Computed values

We ran PBEsol on HSE06 geometries on niobium incorporated on the gallium sublattice in α-gallium(III) nitride (charge 0, spin 1, about C3v symmetry, nucleus: Ga with 4 N at 1.93 to 1.96 Å, 3.32 Å from the atom with the most spin, mean of 3 alike) (remark: the isotropic part lacks core polarization) and found that its ⁶⁹Ga isotropic hyperfine coupling is 49.9 MHz and its axial hyperfine coupling constant b of ⁶⁹Ga (with A∥ = a + 2b) is 1.50 MHz.